Calculated properties

Formula; Space group; System; Method; Energy relative to the unstrained structure [meV per atom]; avg. in-plane stress (+ = tension) [GPa]
In2GaAl2Sb5; Cm; -3% biaxial strain in the (001) plane; vdW-DF2; 13.49; -2.084